DFT results

α-cristobalite SiO2(101) with 4.9 single silanols per nm², reaction O-ZrCl(OH)2* + H2O → O-Zr(OH)3* + HCl (co-reactant's ligand exchange; following O-H* + ZrCl4 → O-ZrCl3* + HCl and then O-ZrCl3* + H2O → O-ZrCl2(OH)* + HCl and then O-ZrCl2(OH)* + H2O → O-ZrCl(OH)2* + HCl; the grafted Zr is bonded to one O and one OH of the surface), 1.63 nm² cell by transition-state theory on HSE06-D3(BJ)//r2SCAN+rVV10 (remark: r2SCAN+rVV10 missed its lab check on barriers; the products lie above the transition state; the saddle may be that of another motion) → log10 of the rate of crossing the barrier in s⁻¹ (from the gas at 1 Torr, per free site, 100 °C) 1.5, log10 of the rate of crossing the barrier in s⁻¹ (from the gas at 1 Torr, per free site, 200 °C) 1.8, log10 of the rate of crossing the barrier in s⁻¹ (from the gas at 1 Torr, per free site, 300 °C) 2.1, log10 of the rate of crossing the barrier in s⁻¹ (from the gas at 1 Torr, per free site, 400 °C) 2.2, log10 of the rate constant of crossing the barrier in s⁻¹ (from the adsorbed state, 100 °C) 3.3, log10 of the rate constant of crossing the barrier in s⁻¹ (from the adsorbed state, 200 °C) 5.3